DFT results

- hexagonal Fr6O2IBr [P-6m2]: r²SCAN lattice constant a 8.194 Å, lattice constant c 7.267 Å, density 6.197 g/cm³, mean distance to the nearest neighbour 3.129 Å